GaBP2 [P3m1] (biaxially strained by +1% in the (0001) plane) was studied in LDA, where its strain energy per atom equals 2.480 meV atom⁻¹ and its ⟨σ_∥⟩ (tension positive) equals 2.609 GPa. An atomically thin sheet of TiPt2S2Se4 (uniaxially strained by -2% along a shortest lattice vector) was studied in SevenNet-0+D3(BJ) (machine-learned potential), where its strain energy per atom equals 1.405 meV atom⁻¹ and its uniaxial membrane stress (negative in compression) equals -0.680 N/m. Hf2WTiO8 [C2/m] (biaxially strained by -0.8% in the (010) plane) was studied in PBE, where its strain energy per atom equals 1.917 meV atom⁻¹ and its ⟨σ_∥⟩ (tension positive) equals -2.758 GPa. FeCo4 [I4/mmm] (uniaxial strain ε = -2% along [100]) was studied in MACE-MPA-0 (machine-learned potential), where its strain energy per atom equals 2.037 meV atom⁻¹ and its uniaxial stress (tension positive) equals -3.056 GPa. Within PET-MAD-S 1.6+D3(BJ) (machine-learned potential), La2SSe2 [P-6m2] (biaxially strained by +2.4% in the (10-10) plane) is found to have a strain energy per atom of 6.401 meV atom⁻¹ and a ⟨σ_∥⟩ (tension positive) of 1.278 GPa. ScInAl2O6 [P-3m1] (uniaxial strain ε = -2% along [11-20]) was studied in SevenNet-0 (machine-learned potential), where its strain energy per atom equals 2.654 meV atom⁻¹ and its uniaxial stress (tension positive) equals -3.886 GPa. HfZr2S6 [P-3m1] (biaxially strained by -4.5% in the (0001) plane) was studied in PET-OMat-S+D3(BJ) (machine-learned potential), where its strain energy per atom equals 35.76 meV atom⁻¹ and its ⟨σ_∥⟩ (tension positive) equals -2.869 GPa. Within r2SCAN, GaBN2 [P3m1] (biaxially strained by -0.8% in the (0001) plane) is found to have a strain energy per atom of 2.132 meV atom⁻¹ and a ⟨σ_∥⟩ (tension positive) of -4.504 GPa.